Calculated properties

| Crystal | Symmetry | Method | Enthalpy of mixing ΔH_mix from the Cm end members CdZn₃Se₃Te and CdHg₃Se₃Te [meV per atom] |
|---|---|---|---|
| CdZn2HgSe3Te | Cm | r2SCANh | 0.337 |